DFT results

ωB97X-D3(BJ) run on the reactant complex of the gas-phase protolysis WO(OH)3Cl + H2O → WO(OH)4 + HCl, singlet finished: entropy relative to the separated reactants at 298 K and 1 bar = -138.6 J/(mol K), Hirshfeld fragment charge (first reactant) = -0.17 e
ωB97X-D3(BJ) run on MoI4···Si2H6 precursor complex on the gas-phase oxidative-addition pathway to Mo(SiH3)2I4, on the triplet surface finished: entropy relative to the separated reactants at 298 K and 1 bar = -124.4 J/(mol K), Hirshfeld fragment charge (first reactant) = 0.10 e, summed atomic spin populations Σρ_spin of the reactant 1 fragment = 1.99
ωB97X-D3(BJ) run on product complex of the gas-phase protolysis Rh(EtCp)(cod) + CH3OH → Rh(CH3O)(cod) + EtCpH, singlet; EtCpH: 1-ethylcyclopentadiene, cod: 1,5-cyclooctadiene finished: entropy relative to the separated reactants at 298 K and 1 bar = -157.9 J/(mol K), Hirshfeld fragment charge (first reactant) = 0.28 e
ωB97X-D3(BJ) run on the product complex of the gas-phase protolysis RhF5I + HI → RhF4I2 + HF, doublet (remark: spin-contaminated; a ground state's spin is unsure) finished: entropy relative to the separated reactants at 298 K and 1 bar = -125.8 J/(mol K)
ωB97X-D3(BJ) run on Ru(CO)3···H2S precursor complex on the gas-phase oxidative-addition pathway to RuH(SH)(CO)3, multiplicity = 1 finished: entropy relative to the separated reactants at 298 K and 1 bar = -148.4 J/(mol K), Hirshfeld fragment charge (first reactant) = -0.23 e
ωB97X-D3(BJ) run on encounter complex in the gas-phase protolytic reaction of TaClF4 with HCl yielding TaCl2F3 and HF, multiplicity = 1 finished: entropy relative to the separated reactants at 298 K and 1 bar = -124.6 J/(mol K), Hirshfeld fragment charge (first reactant) = -0.22 e
ωB97X-D3(BJ) run on intermediate of the gas-phase ligand exchange NbH3Cp2 + Al(CH3)3 → NbH3(CH3)Cp + Al(CH3)2Cp, singlet state, after bond formation but before bond cleavage finished: entropy relative to the separated reactants at 298 K and 1 bar = -186.2 J/(mol K), bond length d_Nb–Al of the additional bond between the two reacting species = 2.86 Å, Mayer bond index of the additional Nb–Al bond joining the two reactants = 0.19, bond length d_Nb–C of the additional bond between the two reacting species = 2.65 Å, Mayer bond index of the additional Nb–C bond joining the two reactants = 0.34, bond length d_Nb–H of the additional bond between the two reacting species = 2.25 Å
ωB97X-D3(BJ) run on post-reactive complex in the gas-phase reaction of HfH2F2 with H2 to give HfH3F and HF, multiplicity = 1 finished: entropy relative to the separated reactants at 298 K and 1 bar = -92.4 J/(mol K), Hirshfeld fragment charge (first reactant) = -0.05 e
ωB97X-D3(BJ) run on association complex formed by Nb(CH3)3F2 and Al(CH3)3 in the gas phase before they exchange ligands to yield Nb(CH3)4F and Al(CH3)2F, multiplicity = 1 finished: entropy relative to the separated reactants at 298 K and 1 bar = -164.0 J/(mol K), Hirshfeld fragment charge (first reactant) = 0.27 e
ωB97X-D3(BJ) run on association complex formed by Ta(CH3)3Cl2 and SiCl(CH3)3 in the gas phase before they exchange ligands to yield Ta(CH3)2Cl3 and Si(CH3)4, multiplicity = 1 finished: entropy relative to the separated reactants at 298 K and 1 bar = -161.3 J/(mol K), Hirshfeld fragment charge (first reactant) = -0.07 e
ωB97X-D3(BJ) run on post-reaction complex of the silylation Ta(CH3O)5 + Si2H6 → Ta(CH3O)4(SiH3) + SiH3OCH3 in the gas phase, multiplicity = 1 finished: entropy relative to the separated reactants at 298 K and 1 bar = -187.9 J/(mol K), bond length d_O–Si of the additional bond between the two reacting species = 1.96 Å, Mayer bond index of the additional O–Si bond joining the two reactants = 0.50, Hirshfeld fragment charge (first reactant) = 0.26 e
ωB97X-D3(BJ) run on the reactant complex of the gas-phase ligand exchange NiHCl + AlH3 → NiH2 + AlH2Cl, triplet finished: entropy relative to the separated reactants at 298 K and 1 bar = -146.4 J/(mol K), bond length d_Ni–Al of the additional bond between the two reacting species = 2.46 Å, Mayer bond index of the additional Ni–Al bond joining the two reactants = 0.48, bond length d_H–Al of the additional bond between the two reacting species = 1.76 Å, Mayer bond index of the additional H–Al bond joining the two reactants = 0.46, Hirshfeld fragment charge (first reactant) = 0.00 e
ωB97X-D3(BJ) run on the reactant complex of the gas-phase abstraction Cu(Me-amd) + H → Cu(CH3NC(CH3)NCH2) + H2, doublet; Me-amd: N,N'-dimethylacetamidinate finished: entropy relative to the separated reactants at 298 K and 1 bar = -91.3 J/(mol K), bond length d_Cu–H of the additional bond between the two reacting species = 1.51 Å, Mayer bond index of the additional Cu–H bond joining the two reactants = 0.90, Hirshfeld fragment charge (first reactant) = 0.22 e, summed atomic spin populations Σρ_spin of the reactant 1 fragment = 0.90
ωB97X-D3(BJ) run on reactant complex of the gas-phase abstraction Rh(EtCp)(chd) + OH → Rh(cyclo[CH2CHCHCHCHCH])(EtCp) + H2O, doublet; chd: 1,3-cyclohexadiene finished: entropy relative to the separated reactants at 298 K and 1 bar = -128.6 J/(mol K), bond length d_Rh–O of the additional bond between the two reacting species = 1.94 Å, Mayer bond index of the additional Rh–O bond joining the two reactants = 0.84, Hirshfeld fragment charge (first reactant) = 0.27 e, summed atomic spin populations Σρ_spin of the reactant 1 fragment = 0.86
ωB97X-D3(BJ) run on the product complex of the gas-phase protolysis Rh(EtCp)(CO)2 + CH3SH → Rh(CH3S)(CO)2 + EtCpH, singlet; EtCpH: 1-ethylcyclopentadiene finished: entropy relative to the separated reactants at 298 K and 1 bar = -166.1 J/(mol K), Hirshfeld fragment charge (first reactant) = 0.20 e
ωB97X-D3(BJ) run on intermediate in the gas-phase exchange of ligands between Zr(CH3)2F2 and Al(CH3)3 to give Zr(CH3)3F and Al(CH3)2F, singlet state, after bond formation but before bond cleavage finished: entropy relative to the separated reactants at 298 K and 1 bar = -188.7 J/(mol K), Hirshfeld fragment charge (first reactant) = -0.09 e
ωB97X-D3(BJ) run on encounter complex in the gas-phase protolytic reaction of Hf(CH3O)(NH2)3 with NH3 yielding Hf(NH2)4 and CH3OH, multiplicity = 1 finished: entropy relative to the separated reactants at 298 K and 1 bar = -136.5 J/(mol K), Hirshfeld fragment charge (first reactant) = -0.25 e
ωB97X-D3(BJ) run on the reactant complex of the gas-phase ligand exchange MoCp2Cl2 + AlCl3 → MoCpCl3 + AlCpCl2, singlet (remark: spin-contaminated) finished: entropy relative to the separated reactants at 298 K and 1 bar = -188.8 J/(mol K), bond length d_Cl–Al of the additional bond between the two reacting species = 2.25 Å, Mayer bond index of the additional Cl–Al bond joining the two reactants = 0.73, Hirshfeld fragment charge (first reactant) = 0.39 e
ωB97X-D3(BJ) run on reactant complex of the gas-phase abstraction Co(EtCp)2 + H → Co(cyclo[C(CHCH3)CHCHCHCH])(EtCp) + H2, on the triplet surface finished: entropy relative to the separated reactants at 298 K and 1 bar = -82.8 J/(mol K), bond length d_Co–H of the additional bond between the two reacting species = 1.45 Å, Mayer bond index of the additional Co–H bond joining the two reactants = 0.73, bond length d_C–H of the additional bond between the two reacting species = 2.02 Å, Mayer bond index of the additional C–H bond joining the two reactants = 0.17, Hirshfeld fragment charge (first reactant) = -0.01 e
ωB97X-D3(BJ) run on initial complex formed between HfI4 and SiHCl in the gas phase en route to the insertion product Hf(SiHClI)I3, multiplicity = 1 finished: entropy relative to the separated reactants at 298 K and 1 bar = -151.5 J/(mol K), bond length d_Hf–H of the additional bond between the two reacting species = 2.06 Å, Mayer bond index of the additional Hf–H bond joining the two reactants = 0.30, Hirshfeld fragment charge (first reactant) = 0.11 e
ωB97X-D3(BJ) run on product complex of the gas-phase ligand exchange Al(CH3CH(CH3)O)(CH3)2 + GeH4 → AlH(CH3)2 + GeH3OCH(CH3)2, multiplicity = 1 finished: entropy relative to the separated reactants at 298 K and 1 bar = -176.7 J/(mol K), Hirshfeld fragment charge (first reactant) = -0.07 e
ωB97X-D3(BJ) run on reactant complex of the gas-phase ligand exchange MoO2F2 + Al(N(CH3)2)3 → MoO2(N(CH3)2)F + Al(N(CH3)2)2F, multiplicity = 1 finished: entropy relative to the separated reactants at 298 K and 1 bar = -191.1 J/(mol K), bond length d_O–Al of the additional bond between the two reacting species = 1.86 Å, Mayer bond index of the additional O–Al bond joining the two reactants = 0.65, Hirshfeld fragment charge (first reactant) = -0.08 e
ωB97X-D3(BJ) run on initial complex formed between WOF4 and SiF2 in the gas phase en route to the insertion product WO(SiF3)F3, multiplicity = 1 finished: entropy relative to the separated reactants at 298 K and 1 bar = -152.8 J/(mol K), bond length d_W–F of the additional bond between the two reacting species = 2.31 Å, Mayer bond index of the additional W–F bond joining the two reactants = 0.21, Hirshfeld fragment charge (first reactant) = 0.01 e
ωB97X-D3(BJ) run on association complex formed by PtF6 and Ga(CH3)3 in the gas phase before they exchange ligands to yield Pt(CH3)F5 and Ga(CH3)2F, on the triplet surface finished: entropy relative to the separated reactants at 298 K and 1 bar = -133.3 J/(mol K), bond length d_F–Ga of the additional bond between the two reacting species = 2.19 Å, Mayer bond index of the additional F–Ga bond joining the two reactants = 0.24, Hirshfeld fragment charge (first reactant) = -0.37 e, summed atomic spin populations Σρ_spin of the reactant 1 fragment = 1.01